First-principles data

* NiAl (Pm$\bar{3}$m), interstitial Ni ($\mathrm{Ni_{i}}$): PBEsol + transition-state theory with r2SCAN vibrations (remark: the same calculation in r2SCAN missed its lab check on diffusion in compounds) log10 of the defect diffusion coefficient in cm²/s at 300 °C -4.7
* 2H-AlN, complex of a N vacancy and an O-for-N substitution (VN–ON), charge +1, spin 1/2, about Cs symmetry, nucleus: Al with 3 N at 1.85 to 1.86 Å and 1 O at 1.90 Å, 3.19 Å from the atom with the most spin: PBEsol on HSE06 geometries (remark: the isotropic part lacks core polarization) ²⁷Al Fermi contact coupling A$_{iso}$ 14.9 MHz, axial hyperfine coupling constant b of ²⁷Al with A∥ = a + 2b 1.45 MHz
* GaAs (F$\bar{4}$3m), substitutional Sn on the Ga site at the (111) extrinsic stacking fault, charge +1: r2SCAN (VASP) tin Bader net charge at the nearest site to the fault plane 0.8 e, closest tin–arsenic contact at the position nearest the plane of the fault 2.598 angstrom, off-center displacement of Sn at the site closest to the fault plane 0.00 angstrom, tin Bader net charge away from the fault (bulk-like site) 0.8 e, distance from Sn to its nearest As neighbor in the bulk-like region far from the fault 2.599 angstrom, off-site shift Δr(Sn) at a site remote from the fault 0.00 angstrom
* Sc-doped layered hexagonal GaN (25% of cation sites, layers held flat), clamped to the wurtzite phase's (0001) plane at 0% biaxial strain, one quasi-random Ga36Sc12N48 cell: HSE06 on r2SCAN+rVV10 geometries (remark: not checked against measurements) valence band offset (this phase's VBM minus the wurtzite film's, aligned on the anions) 0.72 eV, conduction band minimum relative to that of the wurtzite film, aligned at the anions 0.28 eV
* non-crystalline In–Ga–Zn oxide with [In]:[Ga]:[Zn] = 1:1:4, In atom (with a share of the trapped electrons; neighbours O at 2.05, 2.06 and 2.08 Å; nearest metal In at 2.66 Å; 2.49 Å from the defect) at interstitial H (charge -1; as a hydroxyl; nearest metals Zn at 2.2 Å, Zn at 2.3 Å, In at 2.5 Å, Zn at 2.7 Å and Zn at 2.9 Å): HSE06 ΔSCF on r2SCAN geometries (remark: not checked against measurements; a learned potential made the glass; metals trap two of the electrons, and in HSE06 such forms are almost never as stable as charge +1; includes a lasting rearrangement of the glass; without the cell's charged background, about 0.2 eV higher per unit of positive charge) core-electron binding energy shift ΔCEBE of In 3d from the In mean in the defect-free film -0.45 eV
* the reaction MoOCl4* → MoOCl3* + Cl* on Mo(321) precovered with 10.8 O per nm², 1.11 nm² cell: harmonic transition-state theory on r2SCAN+rVV10//rev-vdW-DF2 (remark: the same calculation in rev-vdW-DF2 missed its lab check on clean surfaces' barriers; the barrier may be too high, as the path starts above the reactants' lowest state; the layer rearranges into a higher form than its reference, and a lower one may exist; may be too fast, as any rise to the separated fragments isn't counted) log10 of the reactive sticking probability at 300 °C, assuming no blocking by the layer 0.0
* a-Si$_{3}$N$_{4}$ with an areal density of 4.3 per nm² for NH$_{2}$ and 4.3 per nm² for NH, reaction N-H* + WCl5 → N-WCl4* + HCl at a full inhibitor layer of acetic acid (bound by AcOH + NH2* → C2H3O2* + NH3; 4.3 per nm²), less one molecule per cell,, 1.16 nm² cell, gas at 10 Pa: transition-state theory on HSE06-D3(BJ)//r2SCAN+rVV10 (remark: not checked against measurements; an unconfirmed saddle; its edge-sharing tetrahedra may be unusually reactive; one patch of a glass that a learned potential made; the slab has a lower form; with estimated vibrations) Arrhenius activation energy referenced to the adsorbed state at 400 °C 1.34 eV, log k (base 10, k in s⁻¹) for the surface reaction from the adsorbed state at 400 °C 3.2, log10 of the reactive uptake coefficient at 400 °C -5.2
* gas-phase dissociative electron attachment e⁻ + Si(OH)(OtBu)3 → Si(OH)(OtBu)2⁻ + OtBu: r2SCAN-D4//ωB97X-D3(BJ) (remark: not checked against measurements) thermochemical threshold at 0 K 3.97 eV
* Ti on the Si site at the Σ11 (113)[1$\bar{1}$0] symmetric tilt grain boundary of fluorite-structured CoSi$_{2}$, 2.13 solute atoms per nm²: r2SCAN + Landauer transport (remark: this method missed its lab check on pure metals' clean boundaries; may not be converged) solute contribution to the specific grain boundary resistance 0.71 fΩ m², areal resistance 2.70 fΩ m², mean electron reflection probability 68.4 %, conductance per area from the Landauer formula 0.2534 ×10¹⁵ S/m²
* the gas-phase reaction Al(C2H5)Cl2 → Al(C2H5)Cl + Cl: rev-vdW-DF2//PBE0-D3(BJ) (remark: not checked against measurements) enthalpy change for the reaction at 298 K 475.5 kJ mol⁻¹
* gas-phase reaction Li(OtBu) → Li(OH) + Me2C=CH2: ωB97M(2)//PBE0-D3(BJ) (remark: not checked against measurements) ΔH(298 K) of reaction 67.1 kJ mol⁻¹
* amorphous HfO$_{2}$ surface with an OH density of 6.7 nm⁻², reaction O-[C4H12NSi]* + Hf(MeCp)2Me2 → O-Hf(MeCp)2Me* + [C4H12NSi]Me (Hf(MeCp)2Me2 = dimethylbis(methylcyclopentadienyl)hafnium) at a full inhibitor layer of bis(dimethylamino)dimethylsilane (bound by SiMe2(NMe2)2 + H* → SiC4H12N* + C2H7N; 1.7 per nm²), 1.19 nm² cell: rev-vdW-DF2//r2SCAN+rVV10 (remark: not checked against measurements; crowded by its periodic images; from a constrained structure, not a true saddle; one patch of a glass that a learned potential made; other bonds change too) energy barrier with respect to the adsorbed state 3.75 eV
* Pca21 La:HfO$_{2}$ (6.25% La on the cation sublattice, 1.56% compensating V_O on the O sublattice, dopants filling adjacent (001) cation planes in sequence), stress-free, Hf30La2O63 cell: DFT-r2SCAN (remark: not checked against measurements) calculated E$_{gap}$ (counting any defect levels) 3.73 eV
* Rh$_{2}$Si (Pnma): r2SCAN + defect scattering theory (remark: not checked against measurements) dilute-limit residual resistivity increase per at.% of excess Rh, off-stoichiometry accommodated by Rh antisites on the Si sublattice 57.2 uOhm cm
* reaction Mo((CH3)3CNH)((CH3)3CN)(NH)* + H* → Mo((CH3)3CN)(NH)* + (CH3)3CNH2* on Mo/N-terminated β-Mo2N(001): optB88-vdW//rev-vdW-DF2 (remark: the same calculation in rev-vdW-DF2 missed its lab check) transition-state energy relative to the separately adsorbed reactants 1.83 eV
* reaction Ru(EtCp)* + O* → Ru(cyclo[C(CH2CH2)CHCHCHCH])* + OH* on Ru(10-11): harmonic transition-state theory on optB88-vdW//rev-vdW-DF2 (remark: the same calculation in rev-vdW-DF2 missed its lab check on barriers) log10 k$_{fwd}$ (s⁻¹ per site, unit coverages) at 200 °C -3.9, log10 k$_{fwd}$ (s⁻¹ per site, unit coverages) at 300 °C -1.1, log10 k$_{fwd}$ (s⁻¹ per site, unit coverages) at 400 °C 0.9, log10 of the reverse rate constant in s⁻¹ at 300 °C, per site at unit coverages 3.3
* transition state of the gas-phase oxidative addition Pt(acac)2 + Si2H6 → Pt(SiH3)2(acac)2, singlet path; acac: acetylacetonate: ωB97X-D3(BJ) unsigned imaginary frequency ν$_{i}$ 298 1/cm, Hirshfeld partial charge summed over the first reactant's atoms 0.19 e
* NH$_{2}$⁻ formation from TeCl(NH$_{2}$) by gas-phase DEA with loss of neutral TeCl: ωB97M-V//ωB97X-D3(BJ) (remark: not checked against measurements) thermochemical threshold at 0 K 1.66 eV
* vacuum-separated Hf$_{0.5}$Zr$_{0.5}$O$_{2}$ (111) slab containing 8 cation planes and constructed from the non-centrosymmetric orthorhombic structure (space group Pca2_1), polar axis c, Hf and Zr in alternate planes, with 4 H2O taken up on each face per 45 Å² cell: r2SCAN+rVV10 (remark: not checked against measurements) mean bond distance to the cations for 2-coordinate OH on the negatively polarised face 2.14 angstrom, mean net charge from Bader analysis of OH with 2 cation neighbours on the polarisation's negative face -0.69 e, mean Bader charge of H2O bound to no cations (at the polarization's negative face) 0.01 e, average M–H$_{2}$O bond length for H$_{2}$O attached to 1 metal center at the P− surface 2.27 angstrom, average Bader charge of H$_{2}$O coordinated to 1 cation on the negatively polarized surface 0.01 e
* fluorinated α-Al$_{2}$O$_{3}$(0001), θ(F) = 15.3 nm⁻², reaction Al* + F* + iPrOH(g) → Al(OiPr)* + HF(g) at a top Al atom (originally bonded to 3 O and 3 F), 1.37 nm² cell: rev-vdW-DF2//r2SCAN+rVV10 (remark: not checked against measurements) reaction energy of the ligand uptake step 0.25 eV
* the reactant complex of the gas-phase reaction Si(CH3)3(NHSi(CH3)3) + C6H5OH → Si(CH3)3(OC6H5) + Si(CH3)3(NH2), singlet; second reactant: a molecular model of a phenolic hydroxyl; surface modeled: an oxidised carbon mask, or a resist: PBE0-D3(BJ)//ωB97X-D3(BJ) (remark: not checked against measurements) relative enthalpy at 298 K (vs. separated reactants) -35.1 kJ mol⁻¹
* polar Pca2₁ ZrO$_{2}$ containing Mg on 9.38% of cation sites together with compensating O-site vacancies on 4.69% of O sites, stress-free, one quasi-random Zr29Mg3O61 cell: DFT (LDA) (remark: not checked against measurements; a more distorted form of the stress-free polar phase is lower) mean optical dielectric constant 5.24
* amorphous In-Ga-Zn oxide (In:Ga:Zn = 3:1:1), O atom (bonded to 2 In, 1 Ga and 1 Zn; 2.89 Å from the defect) at interstitial H (charge -1; as H on metal; nearest metals In at 1.9 Å, In at 1.9 Å, Ga at 2.7 Å, Zn at 3.0 Å and Zn at 3.0 Å): DFT-r2SCAN (remark: not checked against measurements; a learned potential made the glass; usually not the lowest form at this charge; includes a lasting rearrangement of the glass; without the cell's charged background, about 0.2 eV higher per unit of positive charge; with the core hole its sign may differ) O 1s binding energy shift in the initial-state approximation, relative to the O mean in the pristine film 0.72 eV, change in the atom's initial-state O 1s binding energy on introducing the defect -0.10 eV
* one added water molecule (whole or as two hydroxyls) in amorphous In-Ga oxide (In:Ga = 1:2), at a site beside a void where it rests at charge 0 as two hydroxyls, with O bonded to Ga at 1.85 Å, Ga at 2.02 Å, and O bonded to Ga at 1.84 Å, Ga at 1.87 Å, Fermi level at the conduction band minimum, against water vapour: DD-PBE0 (remark: a learned potential made the glass; not checked against measurements, and a related check on crystals missed; without dispersion; one site in one model) formation energy in charge state 0 -1.63 eV
* surface-bound SiH$_{3}$SiH$_{2}$SiH$_{2}$ on silicon-terminated Mo$_{3}$Si(110): rev-vdW-DF2 (remark: an adsorbate has partly split) net charge of the adsorbed species by Bader analysis -0.43 e, ΔΦ upon adsorption (1 adsorbate per 1.35 nm²) -0.12 eV, ω$_{max}$ of the adsorbate (harmonic) 2145 1/cm
* surface obtained by adsorbing 1.5 HCl per nm² on the bare (111) face of bixbyite-structured Y$_{2}$O$_{3}$, 1.94 nm² cell: r2SCAN+rVV10 average Bader charge, before surface modification, on surface Y atoms that receive 1 added Cl 2.18 e, avg. Bader partial charge, surface Y carrying 1 added Cl, after modification 2.22 e, avg. Y-O back bond length, surface before modification, intact bonds, surface Y with 1 added Cl 2.231 angstrom, mean Y–O back-bond length after modification, intact back bonds of surface Y bonded to 1 added Cl 2.266 angstrom
* an isolated pair of neutral Be and Xe atoms, lowest electronic state found, head-on collision, by centre-of-mass energy: scalar-relativistic CCSD(T) (remark: not checked against measurements) distance of closest approach at 1 eV 2.423 angstrom, distance of closest approach at 3 eV 1.937 angstrom, distance of closest approach at 10 eV 1.526 angstrom, distance of closest approach at 30 eV 1.204 angstrom, distance of closest approach at 100 eV 0.859 angstrom, distance of closest approach at 300 eV 0.605 angstrom
* gas-phase dissociation GeH2(OMe2) → GeH2 + Me2O: PBE0-D3(BJ)//ωB97X-D3(BJ) (remark: not checked against measurements) bond strength (BDE, 0 K) 0.69 eV
* Ta(NtBu)(NEt2)3 adsorbed on 4H-SiC(0001), with one OH on each top Si atom, coverage 0.56 per nm², intact: HSE06-D3//r2SCAN+rVV10 (remark: not checked against measurements; an idealized termination) adsorption energy, negative when adsorption is favourable -1.00 eV
* hydrogen transfer from adsorbed CH$_{2}$N to the Si-terminated TiSi(210) surface (b < c < a setting) to form adsorbed HCN: rev-vdW-DF2 (remark: this method missed its lab check) E$_{TS}$ − E$_{IS}$, with the adsorbed reactant as initial state 1.30 eV
* Hf$_{0.5}$Zr$_{0.5}$O$_{2}$:Cr (12.5 cat%) in the monoclinic P21/c phase with compensating V_O on 3.12% of sites, stress-free, one quasi-random Hf14Zr14Cr4O62 cell: r2SCAN+rVV10 β 98.6 deg, average volume per cation 33.87 Å3, net spin moment per supercell from a spin-parallel start 12 μ_B
* adlayer of tmeda on Co/Si-terminated CoSi(100), 1.17 nm² cell, tmeda: tetramethylethylenediamine: optB88-vdW//rev-vdW-DF2 (remark: not checked against measurements) average chemisorption or physisorption energy per adsorbate at 0.9 per nm², negative if bound -2.11 eV, average chemisorption or physisorption energy per adsorbate at 1.7 per nm², negative if bound -1.73 eV, average chemisorption or physisorption energy per adsorbate at 2.6 per nm², negative if bound -1.37 eV